Task: estimate the RPBE result for the F interstitial at a (101) twin boundary in C54-phase TiSi2 (solute loading 1.24 atoms nm⁻², a the shortest axis, c the longest) (remark: not checked against measurements).
Answer: lowest segregation energy relative to the same kind of site in bulk TiSi2 (negative if bound) -0.30 eV